Relaxed structures from a DFT study of Ni on Ga's site at the Ga core of the 90° Shockley partial in GaP (F-43m)

They can include metastable forms and reference structures, such as a clean host or a free molecule. Learned potentials proposed many of the starting structures, and made any amorphous part.

The defect in the dipole's cell (Ga287NiP288, charge +1), relaxed in r2SCAN:
576
Lattice="18.8726 -18.9398 0.0166 21.1277 18.9398 -0.0294 0 0 15.4207" pbc="T T T"
P 10.559 -9.873 0.018
P 17.279 -9.855 0.007
Ga 19.511 -9.073 0.006
P 19.539 -6.707 0.009
P 26.157 -6.71 0.007
Ga 28.373 -5.951 0.027
Ga 8.295 -5.869 0.005
Ga 21.768 -5.92 0.006
P 21.882 -3.552 0.006
P 28.434 -3.585 0.02
P 34.841 -3.634 -0.008
Ga 3.689 -2.756 0.002
Ga 17.46 -2.758 -0.001
Ga 24.113 -2.756 -0.002
P 17.77 -0.401 0.002
Ga 20.024 0.405 -0.006
Ga 13.614 0.631 0.017
P 34.094 2.715 -0.002
P 20.32 2.759 0.003
P 13.743 2.934 -0.007
Ga 15.989 3.607 0.013
Ga 22.567 3.562 -0.002
P 22.68 5.923 0.002
P 29.431 5.855 0.032
P 16.06 5.953 0.015
Ga 18.275 6.722 0.006
Ga 24.923 6.704 0.003
Ga 31.68 6.676 -0.002
Ga 11.68 6.768 0.004
P 11.675 9.094 0.01
P 18.297 9.078 0.007
P 24.962 9.073 -0.002
Ga 13.887 9.84 0.037
Ga 20.509 9.871 -0.003
Ga 27.201 9.866 0.006
P 20.475 12.234 -0.011
P 27.189 12.242 -0.011
Ga 16.057 12.96 -0.004
Ga 22.693 13.025 -0.016
Ga 18.136 16.156 -0.026
Ga 29.415 3.468 0.088
P 13.857 12.183 0.076
Ga 30.658 -2.885 0.226
P 31.264 -0.593 0.748
P 33.335 -0.592 1.636
Ga 10.673 0.596 1.73
P 11.765 -3.479 1.828
P 16.351 -16.167 1.922
Ga 18.574 -15.37 1.921
P 18.446 -13.011 1.928
P 25.063 -12.979 1.907
Ga 13.921 -12.255 1.934
Ga 20.666 -12.228 1.923
P 13.91 -9.868 1.929
P 20.619 -9.866 1.93
P 27.222 -9.841 1.925
Ga 16.154 -9.068 1.936
Ga 22.835 -9.078 1.927
Ga 29.439 -9.112 1.945
Ga 9.439 -9.047 1.948
P 29.43 -6.783 1.946
P 9.45 -6.653 1.934
P 16.183 -6.691 1.94
P 22.854 -6.717 1.932
Ga 11.709 -5.86 1.889
Ga 18.433 -5.915 1.937
Ga 25.067 -5.935 1.932
P 25.154 -3.572 1.928
P 4.861 -3.521 1.935
P 18.543 -3.546 1.939
Ga 33.754 -2.913 1.932
Ga 20.797 -2.754 1.929
Ga 27.369 -2.819 1.941
Ga 7.101 -2.68 1.943
Ga 14.071 -2.737 1.908
P 27.691 -0.46 1.872
P 21.105 -0.398 1.914
Ga 4.552 0.412 1.917
Ga 16.73 0.415 1.93
Ga 23.38 0.404 1.863
Ga 37.794 0.415 1.867
P 4.12 2.76 1.901
P 17.015 2.767 1.939
P 23.683 2.755 1.915
P 10.508 2.904 1.893
Ga 32.848 3.43 1.928
Ga 25.968 3.518 1.921
Ga 6.284 3.617 1.871
Ga 19.245 3.559 1.932
P 32.8 5.831 1.916
P 19.354 5.919 1.933
P 26.05 5.891 1.925
P 12.754 5.991 1.94
Ga 14.973 6.721 1.947
Ga 21.578 6.718 1.929
Ga 8.378 6.764 1.883
P 21.617 9.082 1.926
P 28.334 9.055 1.935
Ga 17.19 9.85 1.936
Ga 23.845 9.875 1.922
P 17.154 12.205 1.932
P 23.826 12.244 1.913
Ga 19.354 13.007 1.917
Ga 26.058 13.048 1.915
P 19.249 15.368 1.899
Ga 21.445 16.172 1.89
P 21.163 18.537 1.856
Ga 31.628 -6.041 2.046
P 14.45 -0.372 1.952
P 6.887 -0.307 1.98
Ga 12.712 3.658 1.961
Ga 28.308 6.664 1.963
P 14.984 9.065 1.957
P 30.492 2.651 2.066
P 31.587 -3.704 2.176
Ga 29.85 0.365 2.375
P 11.32 -0.414 3.704
P 36.626 -0.409 3.739
Ga 34.322 0.39 3.706
P 19.677 -16.177 3.848
Ga 21.883 -15.381 3.848
P 12.813 -6.655 3.848
Ga 3.653 -2.765 3.843
Ga 10.722 -2.727 3.803
P 3.353 -0.402 3.792
P 24.361 -0.409 3.83
Ga 1.114 0.403 3.8
Ga 26.577 0.383 3.752
P 34.07 2.737 3.831
P 7.283 2.897 3.839
Ga 22.572 3.553 3.846
Ga 36.323 3.553 3.816
Ga 9.45 3.723 3.845
P 9.463 6.043 3.822
Ga 24.93 6.706 3.849
P 24.973 9.081 3.846
P 20.464 12.22 3.843
P 27.218 12.274 3.841
Ga 22.679 13.012 3.836
P 22.569 15.373 3.82
Ga 18.135 16.174 3.817
P 15.081 -13.022 3.857
P 21.762 -13.024 3.853
Ga 17.317 -12.226 3.857
Ga 23.963 -12.231 3.852
P 10.561 -9.881 3.869
P 17.279 -9.858 3.862
P 23.914 -9.879 3.857
Ga 19.512 -9.076 3.86
Ga 26.116 -9.102 3.857
Ga 12.797 -9.045 3.859
P 26.113 -6.763 3.862
P 19.537 -6.709 3.864
Ga 28.331 -6.076 3.87
Ga 15.07 -5.875 3.869
Ga 21.766 -5.923 3.861
Ga 8.335 -5.805 3.866
P 28.323 -3.758 3.856
P 21.87 -3.557 3.859
P 34.848 -3.612 3.873
P 15.154 -3.494 3.881
P 8.346 -3.39 3.863
Ga 24.098 -2.768 3.852
Ga 17.443 -2.743 3.869
P 17.729 -0.386 3.901
Ga 13.504 0.434 3.947
Ga 20.015 0.403 3.857
P 27.065 2.711 3.873
P 13.745 2.785 3.862
P 20.322 2.757 3.857
Ga 15.957 3.563 3.875
P 29.426 5.85 3.916
P 16.043 5.918 3.872
P 22.686 5.919 3.851
Ga 18.258 6.702 3.861
Ga 31.682 6.664 3.852
Ga 11.675 6.761 3.867
P 11.669 9.095 3.865
P 18.286 9.058 3.859
Ga 13.888 9.816 3.892
Ga 20.498 9.858 3.852
Ga 27.215 9.886 3.854
P 13.872 12.152 3.929
Ga 16.054 12.97 3.865
Ga 29.399 3.463 3.984
Ga 30.44 -2.913 4.105
Ga 7.752 0.595 4.053
P 29.868 -0.608 4.649
Ga 9.918 0.604 5.24
P 27.79 -0.601 5.515
P 33.435 -0.461 5.682
Ga 37.755 0.402 5.682
P 10.521 2.843 5.708
P 19.241 15.373 5.749
Ga 21.437 16.176 5.743
P 21.149 18.542 5.7
P 16.326 -16.177 5.776
Ga 18.555 -15.382 5.78
P 18.436 -13.021 5.786
P 25.047 -12.982 5.798
Ga 13.958 -12.219 5.79
Ga 20.657 -12.236 5.787
P 20.612 -9.874 5.789
P 13.929 -9.844 5.786
P 27.219 -9.841 5.789
Ga 9.439 -9.055 5.796
Ga 16.166 -9.051 5.79
Ga 22.827 -9.089 5.79
Ga 29.435 -9.103 5.809
P 29.43 -6.768 5.814
P 9.446 -6.662 5.792
P 16.19 -6.677 5.796
P 22.843 -6.729 5.79
Ga 25.056 -5.961 5.791
Ga 18.437 -5.907 5.792
Ga 11.7 -5.847 5.794
P 4.798 -3.571 5.769
P 25.122 -3.607 5.787
P 11.746 -3.456 5.806
P 18.545 -3.541 5.797
Ga 27.333 -2.909 5.766
Ga 20.796 -2.753 5.789
Ga 33.738 -2.826 5.786
Ga 7.012 -2.723 5.763
Ga 14.057 -2.682 5.84
P 6.478 -0.403 5.764
P 21.074 -0.396 5.798
Ga 4.298 0.392 5.776
Ga 23.329 0.413 5.772
P 4.074 2.759 5.773
P 17.007 2.755 5.803
P 23.659 2.761 5.782
Ga 19.236 3.546 5.788
Ga 25.932 3.542 5.775
Ga 32.934 3.538 5.799
Ga 6.243 3.612 5.79
Ga 12.716 3.602 5.793
P 19.349 5.91 5.787
P 26.036 5.907 5.784
P 32.852 5.903 5.776
P 12.753 5.951 5.78
Ga 14.963 6.708 5.803
Ga 21.573 6.703 5.779
Ga 28.293 6.685 5.817
Ga 8.367 6.76 5.766
P 14.98 9.054 5.816
P 21.607 9.066 5.778
P 28.327 9.065 5.789
Ga 17.188 9.836 5.787
Ga 23.834 9.852 5.773
P 17.158 12.188 5.782
P 23.801 12.216 5.763
Ga 19.351 13.01 5.768
Ga 26.027 13.01 5.76
Ga 31.637 -6.033 5.868
P 31.607 -3.692 5.949
Ga 16.63 0.406 5.861
P 30.693 2.702 5.923
P 14.335 -0.325 5.99
Ga 31.292 0.41 6.224
P 9.744 -0.394 7.37
Ga 10.383 -2.683 7.631
P 24.515 -0.407 7.63
P 36.768 -0.416 7.65
Ga 26.829 0.388 7.583
Ga 34.554 0.372 7.565
P 19.666 -16.179 7.715
Ga 21.873 -15.383 7.722
P 15.085 -13.017 7.719
P 21.765 -13.021 7.719
Ga 17.318 -12.224 7.718
Ga 23.966 -12.211 7.729
P 10.56 -9.876 7.725
P 17.28 -9.856 7.717
P 23.93 -9.855 7.722
Ga 12.799 -9.052 7.718
Ga 19.512 -9.073 7.718
Ga 26.139 -9.068 7.721
P 12.825 -6.669 7.712
P 19.539 -6.707 7.719
P 26.157 -6.713 7.721
Ga 28.372 -5.952 7.735
Ga 8.258 -5.909 7.715
Ga 15.077 -5.879 7.731
Ga 21.768 -5.919 7.717
P 21.88 -3.551 7.714
P 28.436 -3.585 7.729
P 34.841 -3.637 7.701
P 8.167 -3.55 7.697
Ga 3.647 -2.773 7.703
Ga 24.111 -2.756 7.708
Ga 17.448 -2.746 7.733
P 3.309 -0.414 7.737
Ga 1.066 0.395 7.703
Ga 7.551 0.359 7.682
Ga 19.983 0.402 7.728
P 7.349 2.749 7.674
P 27.102 2.73 7.676
P 34.096 2.712 7.709
P 20.313 2.753 7.719
P 13.789 2.867 7.729
Ga 9.494 3.64 7.652
Ga 15.981 3.603 7.731
Ga 22.559 3.555 7.71
Ga 36.326 3.561 7.693
P 16.064 5.948 7.727
P 22.673 5.915 7.711
P 29.431 5.854 7.74
P 9.464 5.979 7.675
Ga 11.669 6.739 7.698
Ga 18.271 6.72 7.716
Ga 24.916 6.692 7.713
Ga 31.681 6.673 7.705
P 11.668 9.072 7.705
P 18.293 9.074 7.717
P 24.95 9.057 7.706
Ga 13.879 9.829 7.742
Ga 27.187 9.844 7.715
Ga 20.502 9.864 7.705
P 20.462 12.225 7.697
P 27.158 12.211 7.694
Ga 16.054 12.955 7.704
Ga 22.676 13.011 7.69
P 22.562 15.372 7.675
Ga 18.136 16.155 7.684
P 15.172 -3.506 7.753
P 17.72 -0.391 7.778
Ga 29.415 3.467 7.796
P 13.854 12.174 7.782
Ga 30.66 -2.886 7.935
Ga 13.273 0.58 8.004
P 31.269 -0.594 8.457
Ga 11.024 0.574 9.063
P 33.339 -0.594 9.346
P 16.346 -16.171 9.642
Ga 18.566 -15.373 9.645
P 18.443 -13.014 9.644
P 25.074 -13.027 9.639
Ga 13.92 -12.259 9.647
Ga 20.662 -12.229 9.646
P 13.911 -9.872 9.645
P 20.619 -9.867 9.644
P 27.225 -9.865 9.639
Ga 16.155 -9.073 9.646
Ga 22.833 -9.076 9.647
Ga 29.437 -9.12 9.643
P 29.43 -6.789 9.649
P 9.441 -6.663 9.638
P 22.854 -6.715 9.644
Ga 18.436 -5.918 9.649
Ga 25.069 -5.934 9.644
Ga 11.685 -5.797 9.605
P 4.796 -3.569 9.635
P 25.156 -3.572 9.637
P 11.7 -3.393 9.552
Ga 33.755 -2.916 9.642
Ga 7.02 -2.76 9.644
Ga 20.801 -2.755 9.641
Ga 27.372 -2.82 9.649
P 27.693 -0.46 9.577
P 21.118 -0.4 9.618
Ga 23.385 0.404 9.569
Ga 37.786 0.412 9.6
P 4.121 2.752 9.626
P 23.683 2.754 9.626
P 10.576 2.863 9.551
Ga 32.848 3.429 9.638
Ga 25.968 3.516 9.63
Ga 6.318 3.551 9.618
Ga 19.235 3.551 9.647
Ga 12.724 3.72 9.617
P 32.799 5.83 9.626
P 19.35 5.914 9.643
P 26.048 5.887 9.635
P 12.766 6.038 9.639
Ga 8.387 6.732 9.614
Ga 14.983 6.743 9.65
Ga 21.571 6.709 9.638
P 28.33 9.046 9.644
P 21.606 9.071 9.634
Ga 17.194 9.859 9.645
Ga 23.832 9.856 9.631
P 17.155 12.211 9.642
P 23.799 12.22 9.621
Ga 19.355 13.009 9.629
Ga 26.026 13.008 9.621
P 19.246 15.368 9.613
Ga 21.442 16.17 9.608
P 21.15 18.534 9.614
Ga 9.438 -9.053 9.653
P 16.189 -6.698 9.652
P 18.551 -3.551 9.653
Ga 14.035 -2.648 9.663
P 6.7 -0.403 9.703
Ga 4.437 0.393 9.655
Ga 16.648 0.406 9.737
P 17.014 2.759 9.658
Ga 28.307 6.659 9.672
P 14.99 9.081 9.665
Ga 31.628 -6.044 9.753
P 30.491 2.652 9.775
P 31.588 -3.706 9.885
P 14.375 -0.306 9.876
Ga 29.852 0.365 10.082
P 10.385 -0.294 11.279
Ga 34.316 0.389 11.422
P 12.803 -6.637 11.544
Ga 10.502 -2.641 11.471
P 24.371 -0.408 11.535
P 36.618 -0.409 11.465
Ga 7.991 0.439 11.525
Ga 26.585 0.383 11.458
P 34.065 2.737 11.544
P 7.438 2.767 11.533
Ga 9.595 3.635 11.546
Ga 36.317 3.551 11.531
P 9.495 5.983 11.533
P 27.183 12.233 11.547
P 22.571 15.373 11.538
Ga 18.136 16.175 11.533
P 19.689 -16.177 11.569
Ga 21.899 -15.387 11.569
P 15.078 -13.026 11.57
P 21.77 -13.029 11.57
Ga 17.313 -12.23 11.569
Ga 23.976 -12.244 11.565
P 10.558 -9.88 11.579
P 17.28 -9.864 11.571
P 23.92 -9.888 11.569
Ga 19.511 -9.079 11.571
Ga 26.122 -9.109 11.566
Ga 12.788 -9.032 11.562
P 26.116 -6.769 11.571
P 19.542 -6.714 11.572
Ga 28.334 -6.081 11.578
Ga 8.291 -5.878 11.568
Ga 15.069 -5.883 11.573
Ga 21.768 -5.921 11.57
P 28.324 -3.762 11.565
P 21.879 -3.558 11.567
P 34.849 -3.609 11.586
P 8.247 -3.506 11.553
P 15.155 -3.513 11.576
Ga 3.658 -2.776 11.568
Ga 17.446 -2.752 11.579
Ga 24.105 -2.767 11.561
P 3.379 -0.412 11.581
P 17.801 -0.402 11.605
Ga 1.131 0.404 11.556
Ga 20.059 0.402 11.57
P 27.067 2.711 11.583
P 20.328 2.757 11.569
P 13.746 2.899 11.559
Ga 15.961 3.599 11.566
Ga 22.574 3.552 11.558
P 29.425 5.85 11.627
P 22.682 5.915 11.562
P 16.057 5.951 11.579
Ga 18.268 6.719 11.568
Ga 24.924 6.696 11.561
Ga 31.68 6.665 11.562
Ga 11.676 6.788 11.564
P 11.668 9.115 11.57
P 18.294 9.073 11.569
P 24.96 9.065 11.557
Ga 13.892 9.826 11.6
Ga 20.504 9.865 11.563
Ga 27.198 9.858 11.564
P 13.873 12.159 11.639
P 20.467 12.225 11.556
Ga 16.056 12.975 11.576
Ga 22.681 13.012 11.55
Ga 29.399 3.463 11.694
Ga 30.44 -2.915 11.814
Ga 13.098 0.623 11.774
P 29.868 -0.609 12.357
Ni 11.003 0.642 13.108
P 27.791 -0.603 13.225
P 11.693 -3.411 13.438
P 33.426 -0.461 13.395
P 6.828 -0.378 13.45
Ga 37.757 0.406 13.403
P 10.65 2.791 13.436
P 21.155 18.543 13.432
P 16.328 -16.175 13.488
Ga 18.559 -15.381 13.491
P 18.436 -13.02 13.497
P 25.087 -13.019 13.486
Ga 13.953 -12.217 13.496
Ga 20.658 -12.236 13.495
P 20.613 -9.874 13.499
P 27.229 -9.852 13.495
P 13.925 -9.844 13.486
Ga 9.439 -9.054 13.509
Ga 16.167 -9.061 13.496
Ga 22.828 -9.085 13.492
Ga 29.439 -9.101 13.522
P 29.431 -6.766 13.527
P 9.444 -6.663 13.497
P 16.196 -6.694 13.493
P 22.844 -6.727 13.498
Ga 25.058 -5.96 13.498
Ga 18.442 -5.918 13.498
Ga 11.685 -5.807 13.473
P 4.831 -3.552 13.492
P 18.559 -3.555 13.497
P 25.124 -3.606 13.497
Ga 27.335 -2.91 13.476
Ga 20.808 -2.756 13.496
Ga 33.736 -2.825 13.498
Ga 7.067 -2.745 13.483
Ga 14.016 -2.719 13.499
P 14.378 -0.355 13.514
P 21.116 -0.401 13.503
Ga 4.527 0.403 13.47
Ga 16.695 0.423 13.502
Ga 23.357 0.414 13.482
P 4.147 2.755 13.469
P 17.005 2.774 13.499
P 23.667 2.764 13.493
Ga 25.936 3.544 13.486
Ga 32.929 3.539 13.511
Ga 6.34 3.559 13.454
Ga 19.241 3.557 13.495
Ga 12.711 3.759 13.453
P 19.353 5.919 13.496
P 26.038 5.908 13.496
P 32.848 5.904 13.488
P 12.782 6.068 13.496
Ga 8.398 6.745 13.457
Ga 21.578 6.71 13.491
Ga 28.294 6.686 13.53
Ga 14.996 6.759 13.507
P 14.999 9.094 13.528
P 21.613 9.075 13.49
P 28.327 9.065 13.5
Ga 17.205 9.859 13.497
Ga 23.841 9.861 13.486
P 17.169 12.206 13.494
P 23.815 12.228 13.478
Ga 19.361 13.021 13.482
Ga 26.045 13.021 13.476
P 19.251 15.382 13.465
Ga 21.45 16.18 13.463
Ga 31.638 -6.032 13.58
P 30.689 2.702 13.635
P 31.605 -3.691 13.661
Ga 31.286 0.41 13.936
P 10.322 -0.279 15.065
P 24.521 -0.408 15.348
Ga 26.833 0.387 15.297
Ga 34.546 0.375 15.274
Ga 9.575 3.667 15.295
P 19.691 -16.175 15.412
Ga 21.902 -15.386 15.408
P 15.083 -13.014 15.426
P 21.776 -13.023 15.416
Ga 17.317 -12.222 15.427
Ga 23.976 -12.211 15.4
P 23.934 -9.854 15.416
Ga 12.798 -9.053 15.415
Ga 26.142 -9.064 15.418
P 12.823 -6.671 15.388
Ga 15.081 -5.9 15.42
P 8.246 -3.494 15.421
P 15.181 -3.529 15.406
Ga 10.492 -2.636 15.37
P 3.435 -0.39 15.407
P 36.756 -0.416 15.357
Ga 1.144 0.405 15.389
Ga 7.894 0.458 15.373
P 27.104 2.731 15.388
P 7.42 2.795 15.39
Ga 36.325 3.564 15.401
P 9.487 6.001 15.389
P 22.594 15.389 15.391
